According to HISS, an H at an O vacancy site in amorphous In Nb oxide with In and Nb in the atomic ratio 5:1 (remark: a learned potential made the glass; not checked against measurements; single trapped electrons weren't searched, and may be lower in hybrids; some of its traps are shallow in r2SCAN, and may ionise in a larger cell) has a standard deviation of the ε(+1/-1) transition level across defect sites of 0.30 eV and a σ[ε(+1/-1)] over sites, any downhill hops included for each charge state of 0.21 eV.
At the DFT-r2SCAN level, a single N-for-O substitution in an amorphous oxide with cation composition In:Ga:Zn = 1:1:4 (remark: a learned potential made the glass; not checked against measurements, and a related check on crystals missed; a single hole may be bound too weakly) shows a standard deviation of the ε(+1/0) transition level across defect sites of 0.40 eV and an intersite standard deviation of the height of the (+1/0) level above the top of the valence band of 0.37 eV.